Within DFT-r2SCAN, UPuFeRu (space group F-43m) is found to have a magnetic moment of 0.66 μB per atom.
RhV3S6 (space group P-1) was studied in DFT-r2SCAN, where its elastic constant (C45) equals -4.2 GPa, its elastic constant (C46) equals -3.2 GPa and its elastic constant (C56) equals -3.9 GPa.
Ba2Cr2Ti4O13 (space group C2/m) was studied in r2SCAN+U, where its energy above hull equals 1 meV/atom and its density equals 4.89 g/cm³.
Within DFT-r2SCAN, ZrV (space group P4/nmm) is found to have an electrons per atom (filled shells, Zr 4d) of 3.1, a band centre from the Fermi level (filled shells, Zr 4d) of -1.45 eV, an electrons per atom (filled shells, V 3d) of 3.9 and a band centre from the Fermi level (filled shells, V 3d) of -1.35 eV.
Within DFT-r2SCAN, Ti2Rh2Zn3 (space group C2/m) is found to have a mean interband ε2 from 800 to 2500 nm of 33.
Ba2Ti2O5 (space group P4/mmm) was studied in r2SCAN+U, where its formation energy equals -3.12 eV per atom.
Within DFT-HSE06, MnSc2SnO6 (space group R3) is found to have a calculated least direct gap of 3.62 eV and a calculated band gap with spin-orbit coupling of 3.62 eV.
NiIr2Te4 (space group Fd-3m) was studied in DFT-r2SCAN, where its colour CIELAB (L*) equals 73, its colour CIELAB (a*) equals -4, its colour CIELAB (b*) equals 0.00 and its colour CIELAB (C*) equals 4.